Simulation summary

r2SCAN+rVV10 run on rhombohedral AuAlS2 (R-3m) finished: ρ = 6.25 g/cm³, cohesion energy = 4.28 eV/atom
DFT-r2SCAN run on cubic YRh2Pb (Fm-3m) finished: ρ = 11.10 g/cm³, energy above the convex hull of competing phases = 16 meV per atom, cohesion energy = 5.06 eV/atom, DOS at EF = 0.46 per eV per atom
DFT-r2SCAN run on hexagonal Sc2O2Se (P63/mmc) finished: ρ = 4.66 g/cm³, energy above the convex hull of competing phases = 0 meV per atom, cohesion energy = 6.48 eV/atom
DFT-PBEsol run on cubic La6MgGe (Fm-3m) finished: ρ = 6.54 g/cm³, DOS at EF = 1.24 per eV per atom